DFT results

Calculations on the gas-phase reaction Ti(NMe2)3(NEt2) → Ti(NHEt)(NMe2)3 + C2H4 with PBE0-D3(BJ) (remark: not checked against measurements) yield a single-step enthalpy barrier at 298 K of 261.5 kJ mol⁻¹ and a ΔS^‡ for one step at 298 K, 1 bar of -17 J/(mol K).

With ωB97M-V//ωB97X-D3(BJ), we obtain for the gas-phase abstraction Ir(MeCp)(cod) + CH3 → Ir(cyclo[C(CH2)CHCHCHCH])(cod) + CH4 (cod: 1,5-cyclooctadiene) (remark: this method missed its lab check on activation energies) an activation enthalpy ΔH‡ at 298 K for the doublet pathway from isolated reactants of 43.5 kJ mol⁻¹.

With r2SCAN-D4//PBE0-D3(BJ), we obtain for the gas-phase reaction CH3NHCH2CH2N(CH3)CH3 → CH3N(CH3)CH2CH2NCH2 + H2 (remark: the same calculation in ωB97M-V missed its lab check on main-group barriers) a single-step activation enthalpy at 298 K of 260.7 kJ mol⁻¹.

With CCSD(T)//PBE0-D3(BJ), we obtain for the gas-phase reaction SbH2Et → SbH + C2H6 (remark: not checked against measurements; the products need a change of spin) a single-step enthalpy barrier at 298 K of 177.5 kJ mol⁻¹.